{"compound": "MgGa(CN2)2(OH)", "space_group": "P1, #1", "method": "r2SCANh", "remark": "without LO-TO splitting", "highest optical phonon frequency at Γ [cm-1]": 3778}
{"compound": "Cu4B9Se9", "space_group": "P-1, #2", "system": "temperature: 300", "method": "Boltzmann equation in PET-MAD, on a structure that the potential relaxed and DFT didn't", "direction-averaged lattice thermal conductivity at room temperature from the phonon BTE with a machine-learning interatomic potential [W m-1 K-1]": 0.46, "lattice thermal conductivity along the most conductive direction at room temperature from the Boltzmann transport equation with a machine-learned potential [W m-1 K-1]": 0.56, "smallest principal value of the MLIP-based BTE lattice thermal conductivity tensor at room temperature [W m-1 K-1]": 0.38, "highest-to-lowest directional ratio of lattice thermal conductivity κl at room temperature obtained by solving the BTE with a machine learning potential (MLP)": 1.47, "isotopically pure mean κL at room temperature (MLIP, BTE) [W m-1 K-1]": 0.46, "average phonon linewidth-to-frequency ratio at room temperature from the Boltzmann transport equation with a machine-learned interatomic potential [%]": 5.47}